Formula & Space group & Case & Theory & Remark & Result \\
\hline
D022 TaAl3 & I4/mmm & Mn substituting for Ta, 20% Mn & HSEsol & - & N(E) within ~0.4 eV of E_F 0.144 states/eV per atom; spin polarization near E_F -23.87 %; net spin magnetic moment per cell 2.647 Bohr magnetons; largest atomic spin magnetic moment 3.527 Bohr magnetons \\
K3ScH2F4 & C2/m & - & DFT-HSE06 & doubtful & directionally averaged hole effective mass (harmonic mean) 1.972 m_e \\
triclinic H6CdI2C2N2O2 & No. 2 & carbon-site silicon, 1 in 4 & rev-vdW-DF2 & - & calculated largest E_g near the Fermi energy 2.922 eV; calculated highest occupied to lowest unoccupied eigenvalue gap 2.922 eV \\
orthorhombic HfTi4Mo3Si8 & No. 25 & - & HISS & - & N(E) within ~0.4 eV of E_F 0.339 states/eV per atom \\